DFT (PBEsol) gives the (101) face of CaAu<sub>2</sub>Ga<sub>8</sub> (space group I4/mmm, #139) a surface energy of 0.82 J/m².

r2SCAN meta-GGA predicts that Ho<sub>2</sub>Al (space group Pnma, #62) has a density of 7.69 g/cm³, an energy above competing phases of -20 meV/atom and a states at Fermi level of 0.73 per eV per atom.